Calculated properties

Within PBEsol on r2SCAN+rVV10 geometries, substitutional La on the Hf site paired with one oxygen vacancy at the head-to-tail 90° (011) domain wall in Pca2₁ Hf₀.₅Zr₀.₅O₂ (a twin that exchanges b and c, by the operation (a,c,b), cations ordered in planes that alternate along a, charge +1, defect at (0, 0, 0) and (0.25, -0.25, -0.25) of the non-polar parent's cell, 3-fold O site, one defect per 75 Å² of wall, wall moving with oxygen staying in its cation tetrahedron) (remark: not checked against measurements) is found to have a barrier for the same area of wall without the defect of 0.068 eV.